Calculated properties

Calculations on Y₅RhIn₄ (P4/mmm) with r²SCAN yield a volume per atom of 25.2 A^3/atom.
With r²SCAN, we obtain for Sr6N3Cl2F (P-3m1) a volume per atom of 21.6 A^3/atom.
Calculations on CsP (P212121) with r2SCAN+rVV10 yield a volume per atom of 34.0 A^3/atom.
With r²SCAN, we obtain for Ba₂YAmO₆ (Fm-3m) a volume per atom of 16.3 A^3/atom.